Computed values

DFT (r2SCAN) gives NaAuCO3 (I4/mcm) a net spin moment of 0.00 μB per atom.

DFT (r2SCAN) gives CsLaCo2O6 (Fm-3m) a net spin moment of 0.64 μB per atom.

DFT (r2SCAN) gives RbMnScF6 (Ima2) a net spin moment of 0.00 μB per atom.

DFT (r2SCAN) gives CoAlSi (Pnma) a net spin moment of 0.00 μB per atom.

r²SCAN+rVV10 predicts that Ba2AuBi6 (Fm-3m) has a net spin moment of 0.00 μB per atom.

DFT (r2SCAN) gives Cs4SrSn3Se9 (R3) a net spin moment of 0.00 μB per atom.

r²SCAN+rVV10 predicts that Li5NS (P4/mmm) has a net spin moment of 0.00 μB per atom.

DFT (PBE) predicts that PtZr4GeTe4 (P2/m) has a net spin moment of 0.00 μB per atom.

DFT (r2SCAN) predicts that Th3PaO8 (P4/mmm) (remark: the magnetic order is undecided) has a net spin moment of 0.08 μB per atom.

r²SCANh predicts that BaZn(CO3)2 (I-42d) has a net spin moment of 0.00 μB per atom.

DFT (PBE) gives Si2H3 (Cmce) a net spin moment of 0.00 μB per atom.

DFT (r2SCAN) gives LaAgAu (C2/m) a net spin moment of 0.00 μB per atom.

DFT (r2SCAN) gives CaNi2Sn2 (P4/nmm) a net spin moment of 0.00 μB per atom.

DFT (r2SCAN) predicts that Cs4P2O7 (C2/m) has a net spin moment of 0.00 μB per atom.

DFT (r2SCAN) predicts that CaAu2(CN)4 (P2/m) has a net spin moment of 0.00 μB per atom.

r²SCAN+rVV10 predicts that Hf2PTe2 (P-3m1) has a net spin moment of 0.00 μB per atom.